According to PBEsol, rhombohedral GaInO3 (R3c, No. 161) (biaxially strained by -0.8% in the (0001) plane) has a lowest q = 0 optical phonon frequency ν_opt (minus sign if imaginary) of 134.7 cm^-1.